First-principles data

According to HSE, a single Mn atom adsorbed on a suspended 2H-MoS2 monolayer (remark: not checked against measurements) has a binding energy of the free neutral atom to the sheet (positive if bound) of 0.43 eV.